Computed values

[r²SCAN] As dangling bond backed by one each of As, Ga and In, with a NH₂ group added, near the interface of Al₂O₃ on As-terminated In₀.₅Ga₀.₅As(001), 0.9 Å below the upper Al₂O₃/As-terminated In₀.₅Ga₀.₅As(001) interface (interface 1), in the In₀.₅Ga₀.₅As (remark: one site in one model; shallow levels aren't counted; a lower structure may be missing; the passivant also bonds to other atoms; its depth differs with its charge): stable charge state q for EF anywhere in the In₀.₅Ga₀.₅As band gap = 0.00 e